First-principles data

SnSeS (P21/c) by r2SCAN+rVV10 -> theoretical density 4.38 g/cm^3, formation energy with respect to competing phases 99 meV atom⁻¹, E_coh per atom 3.47 eV per atom
copper(I) tetrathiophosphate (Cu3PS4) (Pmn21) by r2SCAN+rVV10 -> formation energy from the elements -0.38 eV per atom
NaLa2TaO6 (P21/c) by r2SCAN with the gap of HSE06, with independent particles -> max. principal optical refractive index extrapolated to zero photon energy 2.01, single-oscillator energy E_0 9.8 eV
CdIrF6 (R-3) by DFT-r2SCAN -> theoretical density 6.22 g/cm^3, formation energy with respect to competing phases -35 meV atom⁻¹, E_coh per atom 3.66 eV per atom
Mg2MnF6 (P42/mnm), temperature: 300 by r2SCAN+U (remark: without scattering by spins) -> r2SCAN+U Boltzmann-transport lattice thermal conductivity κ_l along the highest-κ direction at 300 K 10.06 W m-1 K-1, orientation-averaged κ_ph at 300 K with all elements monoisotopic (Boltzmann transport, r2SCAN with a Hubbard U correction) 9.04 W m-1 K-1, r2SCAN+U phonon thermal conductivity in the a direction at 300 K from Boltzmann transport theory 8.41 W m-1 K-1, κ_lat,b (300 K, BTE, r²SCAN+U) 8.41 W m-1 K-1, lattice thermal conductivity along the c axis at 300 K (BTE, r2SCAN+U) 10.06 W m-1 K-1
AlSnF5 (Immm) by DFT-HSE06 -> theoretical lowest direct bandgap 5.40 eV
Sr2Sn (Pnma) by strained cells' levels (r2SCAN, without spin-orbit coupling) -> electron DP constant 2.3 eV
InO (I4/mmm) by Boltzmann equation in the hybrid HSE06 -> fractional contribution of the wave-like channel to κ_ph at T = 300 K (BTE, HSE06 force constants) 1.00 %, ratio of maximum to minimum directional lattice thermal conductivity at 300 K from the Boltzmann transport equation with HSE06 1.18, min. principal κ_L (300 K, BTE, HSE06) 20.25 W m-1 K-1, avg. phonon linewidth/frequency (300 K, BTE, HSE06) 2.10 %, Tr(κ_ph)/3 at 300 K at the HSE06 level 22.7 W m-1 K-1
(111) CrAl3 surface (Pm-3m) by DFT-r2SCAN -> specific surface energy 1.14 J/m^2
Hf4N (Cmce), (010) surface by r2SCAN+rVV10 -> E_vac − E_F 3.55 eV
MgTa2N4 (Cmcm) by DFT-HSE06 -> formation energy from the elements -1.06 eV per atom
(120) Y3Au4Zn2 surface (Amm2) by r2SCAN+rVV10 -> specific surface energy 1.41 J/m^2
NbSe2I2 (C2/m) by DFT-HSE06 -> theoretical lowest direct bandgap 1.88 eV
CaSn4Te5 (I4/mmm) by r2SCAN+rVV10 -> lattice contribution to the thermal conductivity along a at 300 K (Boltzmann transport, r2SCAN functional) 1.73 W m-1 K-1, lattice thermal conductivity along the b axis at 300 K (BTE, r2SCAN) 1.73 W m-1 K-1, c-axis κ_lat at 300 K from first-principles Boltzmann transport (r²SCAN) 0.84 W m-1 K-1, cutoff MFP giving half of the total lattice thermal conductivity at 300 K by the BTE with the r2SCAN meta-GGA 3.0 nm, isotopically pure average lattice thermal conductivity at 300 K (r2SCAN, BTE) 1.45 W m-1 K-1, relative weight of four-phonon processes in the scattering of heat-conducting phonons at 300 K (r2SCAN Boltzmann transport) 30.4 %
Na5CoO2Se (P4/mmm) by DFT-HSE06 -> Δn at 193 nm (HSE06 bands) 0.346, refractive index n at 193 nm from the HSE06 band structure 2.04
K2BaCdP2 (Pmc21) by r2SCAN+rVV10 -> shear modulus G 18 GPa, elastic modulus 46 GPa